Computed values

Formula; Case; Theory; Remark; 300 °C reverse rate constant per site at unit coverages, log10(k/s⁻¹)
the reaction HCO* → CH* + O* on Si-terminated tetragonal MoSi2(112); -; harmonic transition-state theory on RPBE//rev-vdW-DF2; the surface itself rearranges; -4.4
the reaction SiCH3* → CH3* + Si* on Mo(110) precovered with 12.5 C per nm²; 1.12 nm² cell; harmonic transition-state theory on rev-vdW-DF2; "this method missed its lab check on clean surfaces' barriers; the surface itself rearranges; the layer rearranges into a lower form than its reference; an adsorbed state may be short-lived; the layer has a lower arrangement that the search missed; the barrier may be too high, as the path starts above the reactants' lowest state; counts from the reactant's rearranged layer; the top may be too high, as its layer is in a higher form than the reactant's; may include a further rebuilding of the surface; the barrier may be too low, as DFT didn't follow the whole path"; -5.9
the reaction O2* → 2 O* on Ru(0001) precovered with 2.5 acac per nm²; 1.59 nm² cell, acac: acetylacetonate; harmonic transition-state theory on optB88-vdW//rev-vdW-DF2; "the same calculation in rev-vdW-DF2 missed its lab check on clean surfaces' barriers; the barrier may be far too high, as the top wasn't joined to the reactant; no saddle, as the path falls straight to the products"; -19.7